BiSn2SbTe5 (P1, no. 1), ordered, space group P1, 67% unlike pairs
functional: LAK
reflectance R at λ = 589 nm: 60.15 %
optical constant n at 589 nm: 3.689
optical extinction coefficient at a wavelength of 589 nm: 3.879
optical constant n at 193 nm: 1.353
optical extinction coefficient at a wavelength of 193 nm: 1.260